Simulation summary

| formula | system | theory | remark | E_m (long-range, from the deepest site), q = +2 [eV] |
|---|---|---|---|---|
| an O vacancy in amorphous InGaZnO4 of low density (4.75 g/cm³) | 168-atom sample no. 1 | DFT-r2SCAN | a learned potential made the glass; not checked against measurements | 1.43 |